Calculated properties

With GGA-PBEsol, we obtain for Zn incorporated on the Co sublattice (site 3 of 3) in Co₃NiSi₄ (space group No. 123) (sublattice concentration 1/12) a density of states N(E) averaged over approximately EF ± 0.4 eV of 0.671 states/eV per atom, a net spin magnetic moment per cell of 0.000 Bohr magnetons and a largest local spin magnetic moment μ_spin of 0.000 Bohr magnetons.
With HSE, we obtain for Ag incorporated on the Cu sublattice (site 1 of 3) in Zr₂NiCu₃Si₄ (space group No. 115) (sublattice concentration 1/12) a density of states N(E) averaged over approximately EF ± 0.4 eV of 0.200 states/eV per atom.
With HSE, we obtain for AuAg₃ (space group No. 62) a density of states N(E) averaged over approximately EF ± 0.4 eV of 0.218 states/eV per atom.
With HSE, we obtain for Ag incorporated on the Pd sublattice (next to 2 Co and 10 Pd) in CoPd₇ (space group No. 225) (sublattice concentration 1/28) a density of states N(E) averaged over approximately EF ± 0.4 eV of 0.489 states/eV per atom, a DOS spin polarization near EF of -63.18 %, a net spin magnetic moment per cell of 19.42 Bohr magnetons and a largest local spin magnetic moment μ_spin of 2.607 Bohr magnetons.
With AM05, we obtain for a neutral Al monovacancy (next to 10 Al and 4 Cr) in CrAl₂ (space group No. 63) (48-atom host supercell) a density of states N(E) averaged over approximately EF ± 0.4 eV of 0.531 states/eV per atom, a DOS spin polarization near EF of 0.26 %, a net spin magnetic moment per cell of 0.223 Bohr magnetons and a largest local spin magnetic moment μ_spin of 2.192 Bohr magnetons.
With GGA-PBEsol, we obtain for Ag substituting for Al (next to 10 Al and 2 Mo) in MoAl5 (space group C2/c) (1 in 30) a density of states N(E) averaged over approximately EF ± 0.4 eV of 0.210 states/eV per atom.
Calculations on Be substituting for Ge in Hf2Ge (space group I4/mcm) (12.5% Be) with rMS-RPBEl yield a density of states N(E) averaged over approximately EF ± 0.4 eV of 0.596 states/eV per atom.
Calculations on a neutral Mg monovacancy (next to 2 Ag, 5 La, 4 Mg and 1 Rh) in Mg₄La₂RhAg (space group No. 38) (32-atom host supercell) with GGA-PBEsol yield a density of states N(E) averaged over approximately EF ± 0.4 eV of 0.655 states/eV per atom.
Calculations on CaMgZn₂Al₂ (space group No. 164) with vdW-DF2 yield a density of states N(E) averaged over approximately EF ± 0.4 eV of 0.386 states/eV per atom.
With HSEsol, we obtain for La substituting for Sr in SrCa7 (space group Fm-3m) (1 in 4) a density of states N(E) averaged over approximately EF ± 0.4 eV of 0.969 states/eV per atom.
Calculations on IrCo₆Ni₅ (space group No. 71) with GGA-PBEsol yield a density of states N(E) averaged over approximately EF ± 0.4 eV of 1.237 states/eV per atom, a DOS spin polarization near EF of -49.07 % and a largest local spin magnetic moment μ_spin of 1.698 Bohr magnetons.
Calculations on a neutral Au-on-Sn antisite defect in Zr₆AuSn₂ (space group No. 157) (27-atom host supercell) with rev-vdW-DF2 yield a density of states N(E) averaged over approximately EF ± 0.4 eV of 1.128 states/eV per atom.